formula, space group, system, theory, "min. optical phonon freq. at Γ (DFT-r2SCAN, neg. if imag.) [cm^-1]", highest Γ-point phonon frequency without LO-TO splitting (r2SCAN) [cm^-1], r2SCAN frequency of the softest cell-doubling mode (imaginary shown as negative) [cm^-1], "r²SCAN minimum phonon frequency (negative if imaginary, otherwise set to 0) [cm^-1]", highest lattice vibrational frequency from the r2SCAN meta-GGA [cm^-1], r2SCAN phonon frequency averaged over all modes [cm^-1]
Ti2Ir4BeZn, "R-3m, rhombohedral", element: Zn, "r2SCAN, harmonic", 108, 376, 65, 0, 422, 207